{"compound": "TaCu6Ga6", "space_group": "Immm, #71", "method": "PBEsol", "net magnetization [μB per atom]": 0.00}